Calculated properties

Ni5Cu6 in C2/m, #12; PBEsol+DMFT; largest persistent d-electron local moment in the paramagnet: 0.250 μB; max. instantaneous d moment: 0.997 μB; mass enhancement factor: 1.893
Ta4CoP in P4/mcc, #124; PBEsol+DMFT; largest persistent d-electron local moment in the paramagnet: 0.097 μB; max. instantaneous d moment: 1.448 μB; mass enhancement factor: 1.060
MnIr2Ga in Fm-3m, #225, iron-for-manganese substitution (Fe_Mn), 1 of 8 replaced; PBEsol+DMFT; largest persistent d-electron local moment in the paramagnet: 3.750 μB; max. instantaneous d moment: 3.886 μB
ZrRh2Cu in Fm-3m, Ni substituting for Cu, 1 in 8; PBEsol+DMFT; largest persistent d-electron local moment in the paramagnet: 0.705 μB; max. instantaneous d moment: 1.186 μB
2H-ScCuO2 in P63/mmc, Nb substituting for Sc, 1 in 8; PBEsol+DMFT; largest persistent d-electron local moment in the paramagnet: 1.691 μB; max. instantaneous d moment: 2.022 μB
PdPtSi in P4/nmm, #129; PBEsol+DMFT; largest persistent d-electron local moment in the paramagnet: 0.009 μB; max. instantaneous d moment: 0.714 μB; mass enhancement factor: 1.013
Hf4VS9Te in P3m1, #156, neutral hafnium vacancy (Vac_Hf) (site 3 of 4), simulation box of 45 atoms; PBEsol+DMFT; largest persistent d-electron local moment in the paramagnet: 1.335 μB; max. instantaneous d moment: 2.170 μB
Rb2MgMnF6 in Fm-3m, neutral Li interstitial, 40-atom cell; PBEsol+DMFT; largest persistent d-electron local moment in the paramagnet: 4.929 μB; max. instantaneous d moment: 4.936 μB
Mn2FeCo in R3m, #160; PBEsol+DMFT; largest persistent d-electron local moment in the paramagnet: 0.710 μB; max. instantaneous d moment: 2.148 μB; mass enhancement factor: 1.805
Mo2Zn in P-3m1; PBEsol+DMFT; largest persistent d-electron local moment in the paramagnet: 0.068 μB; max. instantaneous d moment: 1.744 μB; mass enhancement factor: 1.101
trirutile NiTa2O6; PBEsol+DMFT; largest persistent d-electron local moment in the paramagnet: 1.848 μB; max. instantaneous d moment: 1.894 μB
D03 Fe3Ga in Fm-3m, Ge substituting for Ga, 1 in 8; PBEsol+DMFT; largest persistent d-electron local moment in the paramagnet: 2.375 μB; max. instantaneous d moment: 2.646 μB
NbWS4 in P2/m, #10; PBEsol+DMFT; largest persistent d-electron local moment in the paramagnet: 0.125 μB; max. instantaneous d moment: 1.677 μB; mass enhancement factor: 1.044
LiCrBr4 in P2/m, #10, nanosheet, 3L; PBEsol+DMFT; largest persistent d-electron local moment in the paramagnet: 3.164 μB; max. instantaneous d moment: 3.336 μB
TaMn2B4 in Immm, (010) surface, 4.7 Å film; PBEsol+DMFT; largest persistent d-electron local moment in the paramagnet: 2.518 μB; max. instantaneous d moment: 2.979 μB
WTiO4 in P21212; PBEsol+DMFT; largest persistent d-electron local moment in the paramagnet: 0.100 μB; max. instantaneous d moment: 1.205 μB; mass enhancement factor: 1.075
Ti5Mn4Cu in P4/mmm, (110) surface, 4.2 Å film; PBEsol+DMFT; largest persistent d-electron local moment in the paramagnet: 1.515 μB; max. instantaneous d moment: 2.448 μB; mass enhancement factor: 2.080
Tl2CrFeF6 in I4/mmm, #139, neutral native fluorine interstitial (F_i), simulation box of 30 atoms; PBEsol+DMFT; largest persistent d-electron local moment in the paramagnet: 3.918 μB; max. instantaneous d moment: 3.950 μB
MgSc3Pd2 in P4/mmm, #123; PBEsol+DMFT; largest persistent d-electron local moment in the paramagnet: 0.018 μB; max. instantaneous d moment: 0.745 μB; mass enhancement factor: 1.004
BaLaNi2As2 in P-3m1, #164; PBEsol+DMFT; largest persistent d-electron local moment in the paramagnet: 0.103 μB; max. instantaneous d moment: 0.968 μB
V3W3N4 in P4mm, #99, neutral nitrogen vacancy (Vac_N) (site 1 of 4), simulation box of 40 atoms; PBEsol+DMFT; largest persistent d-electron local moment in the paramagnet: 0.223 μB; max. instantaneous d moment: 1.779 μB
Co7NiCu4 in P3m1, #156, platinum-for-cobalt substitution (Pt_Co) (site 5 of 7), x_Pt = 14.3%; PBEsol+DMFT; largest persistent d-electron local moment in the paramagnet: 1.143 μB; max. instantaneous d moment: 1.722 μB
V2TiMoO8 in Immm; PBEsol+DMFT; largest persistent d-electron local moment in the paramagnet: 1.890 μB; max. instantaneous d moment: 2.170 μB
Ta2NbAsP2 in Amm2, #38; PBEsol+DMFT; largest persistent d-electron local moment in the paramagnet: 0.058 μB; max. instantaneous d moment: 1.715 μB; mass enhancement factor: 1.030